binary-encounter-Bethe (BEB) theory on Hartree-Fock orbitals with an ωB97M-V threshold predicts that gaseous Co(NMe2) (name: (dimethylamido)cobalt) (remark: not checked against measurements; its ionization threshold is unsure; a ground state's spin is unsure; spin-contaminated) has an electron-impact ionisation rate coefficient for Maxwellian electrons at kT = 2 eV of 7.4e-16 m³/s, an electron-impact ionisation rate coefficient for Maxwellian electrons at kT = 3 eV of 4e-15 m³/s and an electron-impact ionisation rate coefficient for Maxwellian electrons at kT = 5 eV of 2e-14 m³/s.
binary-encounter-Bethe (BEB) theory on Hartree-Fock orbitals with an ωB97M-V threshold predicts that gaseous WCl5(OtBu) (name: (tert-butoxo)pentachlorotungsten) (remark: not checked against measurements) has an electron-impact ionisation rate coefficient for Maxwellian electrons at kT = 2 eV of 4.7e-16 m³/s, an electron-impact ionisation rate coefficient for Maxwellian electrons at kT = 3 eV of 4.6e-15 m³/s, an electron-impact ionisation rate coefficient for Maxwellian electrons at kT = 5 eV of 3.4e-14 m³/s and an electron-impact ionisation rate coefficient for Maxwellian electrons at kT = 10 eV of 1.9e-13 m³/s.
binary-encounter-Bethe (BEB) theory on Hartree-Fock orbitals with an ωB97M-V threshold predicts that gaseous TaF2 (name: tantalum difluoride) (remark: not checked against measurements; a ground state's spin is unsure) has an electron-impact ionisation rate coefficient for Maxwellian electrons at kT = 2 eV of 4.2e-16 m³/s and an electron-impact ionisation rate coefficient for Maxwellian electrons at kT = 3 eV of 2.4e-15 m³/s.
binary-encounter-Bethe (BEB) theory on G0W0 levels//ωB97X-D3(BJ) gives gaseous MoO2(NMe2)2 (name: bis(dimethylamido)dioxomolybdenum) (remark: not checked against measurements) an electron-impact ionisation rate coefficient for Maxwellian electrons at kT = 2 eV of 6.1e-16 m³/s, an electron-impact ionisation rate coefficient for Maxwellian electrons at kT = 3 eV of 4.7e-15 m³/s, an electron-impact ionisation rate coefficient for Maxwellian electrons at kT = 5 eV of 3.1e-14 m³/s and an electron-impact ionisation rate coefficient for Maxwellian electrons at kT = 10 eV of 1.6e-13 m³/s.
binary-encounter-Bethe (BEB) theory on G0W0 levels//ωB97X-D3(BJ) gives gaseous CFClBrI (name: bromochlorofluoroiodomethane) (remark: not checked against measurements) an electron-impact ionisation rate coefficient for Maxwellian electrons at kT = 2 eV of 4.5e-16 m³/s, an electron-impact ionisation rate coefficient for Maxwellian electrons at kT = 3 eV of 3.7e-15 m³/s, an electron-impact ionisation rate coefficient for Maxwellian electrons at kT = 5 eV of 2.3e-14 m³/s and an electron-impact ionisation rate coefficient for Maxwellian electrons at kT = 10 eV of 1.1e-13 m³/s.
binary-encounter-Bethe (BEB) theory on G0W0 levels//ωB97X-D3(BJ) predicts that gaseous WCl2(OH) (name: dichloro(hydroxo)tungsten) (remark: not checked against measurements) has an electron-impact ionisation rate coefficient for Maxwellian electrons at kT = 2 eV of 5.2e-16 m³/s, an electron-impact ionisation rate coefficient for Maxwellian electrons at kT = 3 eV of 3.7e-15 m³/s, an electron-impact ionisation rate coefficient for Maxwellian electrons at kT = 5 eV of 2.2e-14 m³/s and an electron-impact ionisation rate coefficient for Maxwellian electrons at kT = 10 eV of 1.1e-13 m³/s.
binary-encounter-Bethe (BEB) theory on G0W0 levels//ωB97X-D3(BJ) gives gaseous CH2I (name: iodomethyl radical) (remark: not checked against measurements) an electron-impact ionisation rate coefficient for Maxwellian electrons at kT = 2 eV of 4.4e-16 m³/s, an electron-impact ionisation rate coefficient for Maxwellian electrons at kT = 3 eV of 3e-15 m³/s, an electron-impact ionisation rate coefficient for Maxwellian electrons at kT = 5 eV of 1.6e-14 m³/s and an electron-impact ionisation rate coefficient for Maxwellian electrons at kT = 10 eV of 7.2e-14 m³/s.
binary-encounter-Bethe (BEB) theory on G0W0 levels//ωB97X-D3(BJ) predicts that gaseous AlMe(OMe) (name: methoxo(methyl)aluminium) (remark: not checked against measurements) has an electron-impact ionisation rate coefficient for Maxwellian electrons at kT = 2 eV of 5.6e-16 m³/s, an electron-impact ionisation rate coefficient for Maxwellian electrons at kT = 3 eV of 3.4e-15 m³/s, an electron-impact ionisation rate coefficient for Maxwellian electrons at kT = 5 eV of 1.9e-14 m³/s and an electron-impact ionisation rate coefficient for Maxwellian electrons at kT = 10 eV of 8.7e-14 m³/s.